Formula  Symmetry  Method  Remark  Average volume per atom [Å3/atom]
Mn₃Pt₂  P4/mmm  DFT (PBEsol)  not the ground state; doubtful  13.6